Simulation summary

According to r²SCAN, Sn₂CSi in R3m, rhombohedral has a V/N of 19.5 Å3/atom.
According to PET-OMAD-S (machine-learned potential), WMoGeSi₃ in P4/mmm, tetragonal has a V/N of 13.7 Å3/atom.
At the PBEsol level, NiCuTe in F4̄3m, cubic (-2% (001) biaxial strain) shows a V/N of 16.0 Å3/atom.
According to PBEsol+D3(BJ), SrLa₂Se₂F₄ in I4/mmm, tetragonal has a V/N of 18.1 Å3/atom.
At the MACE-MPA-0 (machine-learned potential) level, NaScBi₂O₆ in R3, rhombohedral (-1.5% (0001) biaxial strain) shows a V/N of 14.3 Å3/atom.
At the PET-OMat-S (machine-learned potential) level, AlSe in Pnnm shows a V/N of 27.3 Å3/atom.
At the PBEsol level, HfZrN₂O in I4mm, tetragonal shows a V/N of 17.3 Å3/atom.
According to LDA, Na₃YO₃ in Pm3̄m, cubic has a V/N of 13.7 Å3/atom.
At the AM05+U level, CdPbS2 in R3m shows a V/N of 29.4 Å3/atom.
At the vdW-DF-cx level, MgZn₃Se₂Te₂ in P3m1, trigonal shows a V/N of 27.4 Å3/atom.
At the r²SCAN level, GeCu2O4 in C2/c (+1.2% uniaxial strain along [100]) shows a V/N of 10.8 Å3/atom.
According to SOGGA11, Au₂Al₂SSe₃ in C2, monoclinic (remark: doubtful: it relaxed to a cell whose proportions differ from the given one's by over 8%) has a V/N of 29.8 Å3/atom.
At the PBEsol level, HfRuCuSi₂ in I4̄m2, tetragonal (+1.5% (001) biaxial strain) shows a V/N of 14.6 Å3/atom.
At the r2SCAN+SOC level, TiNbAl in P6₃/mmc, hexagonal shows a V/N of 16.7 Å3/atom.
According to r2SCAN+SOC, Au₂CuAl in Cmmm, orthorhombic has a V/N of 15.1 Å3/atom.
According to LDA, CuPt-ordered GaP₀.₅As₀.₅ has a V/N of 21.2 Å3/atom.